First-principles data

| Crystal | Space group | Functional | Largest atomic spin magnetic moment [μB] |
|---|---|---|---|
| Mn3Co3B4O12 | #146 | r2SCAN | 4.510 |